{"compound": "arsenic vacancy (V_As) in the vicinity of the HfO2/GaAs(110) interface", "system": "IF 1, upper (110) GaAs face against HfO2, depth 5.0 Å in GaAs, NN: 4 Ga", "method": "TASK", "remark": "one site in one model; a metastable level in HSE06; the same calculation in HSE06 missed its lab check", "(+1/0) charge transition level above the VBM of GaAs [eV]": 0.66, "(0/-1) charge transition level above the VBM of GaAs [eV]": 0.66}
{"compound": "V_O–2H complex near the Al2O3/As-terminated GaAs(001) interface", "system": "a-Al2O3 region, 1.8 Å from interface 1 (top face of As-terminated GaAs(001) facing Al2O3)", "method": "TASK", "remark": "one site in one model; a metastable level in HSE06; the passivant doesn't stay bonded at the defect; its depth differs with its charge; the same calculation in HSE06 missed its lab check", "(+2/+1) charge transition level above the VBM of GaAs [eV]": 0.55}